compound & symmetry & functional & result \\
\hline
manganoquadratite (AgMnAsS3) & - & r2SCAN & electron mass m* in the basal (ab) plane 0.38 m_e; electron effective mass along c 13 m_e \\
Ba3TeSe2 & Immm & HSE06 & calculated electronic band gap 2.49 eV \\
La2Cu4AlGe3 & P-4m2 & r2SCAN & per-atom electron population of the occupied La(5d) states 2.3; occupied La 5d band centre relative to EF -2.52 eV; per-atom electron population of the occupied La(4f) states 0.2; occupied La 4f band centre relative to EF -1.88 eV; per-atom electron population of the occupied Cu(3d) states 9.7; occupied Cu 3d band centre relative to EF -3.43 eV \\
CsTlGeOSe2 & C2/m & r2SCAN+rVV10 & electron density-of-states effective mass 1.7 m_e; effective density of states in the conduction band at 300 K 5.4e+19 per cm³; E_CB2 − E_CB1 0.57 eV; hole effective mass mp* 0.93 m_e; valence-band density-of-states effective mass 4.8 m_e; effective DOS Nv (T = 300 K) 2.6e+20 per cm³ \\
Li5Ni4FeO10 & C2/m & r2SCAN+U & effective DOS Nv (T = 300 K) 5.6e+19 per cm³; energy separation to the next valence band of the same spin 0.02 eV; ΔE to VB top of opposite spin 0.83 eV \\
Cs2GeF4 & P2_1/m & r2SCAN & formation enthalpy -2.66 eV/atom \\
SrPt2In2 & C2/m & r2SCAN & R at λ = 450 nm 50 %; R at λ = 550 nm 62 %; R at λ = 633 nm 64 %; R at λ = 650 nm 65 % \\
TiVO4 & C2/m & r2SCAN+U & per-atom electron population of the occupied Ti(3d) states 1.9; titanium 3d band centre (filled states only, valence band top at zero) -4.93 eV; per-atom electron population of the occupied V(3d) states 2.9; vanadium 3d band centre (filled states only, valence band top at zero) -3.83 eV; per-atom electron population of the occupied O(2p) states 4.9; oxygen 2p band centre (filled states only, valence band top at zero) -4.15 eV \\